Simulation summary

bare NiAl(110), surface Ni atom (bonded to 6 Al and 4 Ni, and to Mo of the adsorbate; 0.2 Å below the adsorbate-free surface's top heavy atom) beside intact adsorbed MoOCl4, coverage 1.08 per nm² | r2SCAN+rVV10 (remark: may be in another magnetic state; at best metastable, as a reacted form is lower) | min. Ni-Al bond distance 2.34 Å | d_max(Ni–Al) 2.61 Å | d_min(Ni–Ni) 2.69 Å | longest Ni-Ni bond distance 3.06 Å | r(Ni_surf–Mo_ads) 2.61 Å